Computed values

formula	case	method	remark	result
gaseous ZrF3(SMe2)	name: (dimethyl sulfide)trifluorozirconium	ωB97M-V//ωB97X-D3(BJ)	not checked against measurements	first adiabatic ionization energy 5.84 eV
gaseous GaH2Cl	name: chlorodihydridogallium	ωB97M-V//ωB97X-D3(BJ)	not checked against measurements	first adiabatic ionization energy 10.68 eV; vertical EA 0.14 eV; adiabatic EA 0.70 eV; first VDE of the corresponding monoanion 1.67 eV
gaseous GaMe2(NC4H8)	name: dimethyl(pyrrolidino)gallium	r2SCAN-D4//ωB97X-D3(BJ)	not checked against measurements	first adiabatic ionization energy 6.95 eV
gaseous HNO3	name: nitric acid	CCSD(T)//ωB97X-D3(BJ)	not checked against measurements	first adiabatic ionization energy (cation fragmented but still loosely held together) 11.03 eV; adiabatic electron affinity (AEA) with a strongly stretched anion geometry 0.77 eV; anion vertical detachment energy (anion greatly stretched) 2.88 eV
gaseous Al(NMe2)3	name: tris(dimethylamido)aluminium	B2GP-PLYP-D3(BJ)//ωB97X-D3(BJ)	not checked against measurements	first adiabatic ionization energy 7.50 eV
gaseous SiH(iPr)	name: hydrido(isopropyl)silicon	ωB97M-V//ωB97X-D3(BJ)	not checked against measurements	first adiabatic ionization energy 7.92 eV
gaseous CH2ClCH2Cl	name: 1,2-dichloroethane	r2SCAN-D4//ωB97X-D3(BJ)	-	first adiabatic ionization energy 10.28 eV
gaseous MoS	name: molybdenum monosulfide	CCSD(T)//ωB97X-D3(BJ)	not checked against measurements; spin-contaminated	first adiabatic ionization energy 7.26 eV
gaseous FeCp(NH2)	name: amido(cyclopentadienyl)iron	ωB97M-V//ωB97X-D3(BJ)	not checked against measurements; a structure keeps a stray imaginary mode	first adiabatic ionization energy 7.50 eV
gaseous RhOI	name: iodooxorhodium	r2SCAN-D4//ωB97X-D3(BJ)	not checked against measurements; a ground state's spin is unsure	first adiabatic ionization energy 8.92 eV
gaseous Ta(NH2)	name: amidotantalum	B2GP-PLYP-D3(BJ)//ωB97X-D3(BJ)	not checked against measurements; spin-contaminated; a ground state's spin is unsure	first adiabatic ionization energy 6.88 eV
gaseous CH2I	name: iodomethyl radical	B2GP-PLYP-D3(BJ)//ωB97X-D3(BJ)	-	first adiabatic ionization energy 8.30 eV
gaseous GaH	name: gallium monohydride	B2GP-PLYP-D3(BJ)//ωB97X-D3(BJ)	not checked against measurements	first adiabatic ionization energy 8.36 eV; vertical EA 0.05 eV
gaseous CH3NC(CH3)CHCCH3	-	ωB97M-V//ωB97X-D3(BJ)	not checked against measurements	adiabatic ionization potential with rearrangement of the cation 5.05 eV
gaseous ZrCl3(AsH3)	name: (arsine)trichlorozirconium	ωB97M-V//ωB97X-D3(BJ)	not checked against measurements	first adiabatic ionization energy 6.50 eV
gaseous NiI	name: nickel monoiodide	PBE0-D3(BJ)//ωB97X-D3(BJ)	not checked against measurements; the double hybrid and the other functionals disagree; includes a large, rough spin-orbit shift; a ground state's spin is unsure	first adiabatic ionization energy 8.43 eV
gaseous ZnMe(CF3)	name: methyl(trifluoromethyl)zinc	B2GP-PLYP-D3(BJ)//ωB97X-D3(BJ)	not checked against measurements	first adiabatic ionization energy 9.71 eV; adiabatic EA 0.13 eV; first VDE of the corresponding monoanion 1.13 eV
gaseous MnMe(CO)4	name: tetracarbonyl(methyl)manganese	PBE0-D3(BJ)//ωB97X-D3(BJ)	not checked against measurements; a ground state's spin is unsure	first adiabatic ionization energy 7.94 eV
gaseous SeCl(OiPr)	name: chloro(isopropoxo)selenium	ωB97M-V//ωB97X-D3(BJ)	not checked against measurements; the ion is at best metastable	first adiabatic ionization energy 8.43 eV
gaseous MnCl3	name: manganese trichloride	B2GP-PLYP-D3(BJ)//ωB97X-D3(BJ)	not checked against measurements	adiabatic ionization potential with rearrangement of the cation 10.29 eV; vertical EA 3.99 eV; adiabatic EA 4.78 eV
gaseous Rh(CO)(NCMe)	name: (acetonitrile)(carbonyl)rhodium	ωB97M-V//ωB97X-D3(BJ)	not checked against measurements; a ground state's spin is unsure	first adiabatic ionization energy 6.55 eV
gaseous RhF4	name: rhodium tetrafluoride	PBE0-D3(BJ)//ωB97X-D3(BJ)	not checked against measurements; a ground state's spin is unsure	first adiabatic ionization energy 12.42 eV
gaseous SiF2I	name: difluoroiodosilyl radical	B2GP-PLYP-D3(BJ)//ωB97X-D3(BJ)	-	first adiabatic ionization energy 8.09 eV
gaseous SeEt2	name: diethylselenium	B2GP-PLYP-D3(BJ)//ωB97X-D3(BJ)	not checked against measurements	first adiabatic ionization energy 7.97 eV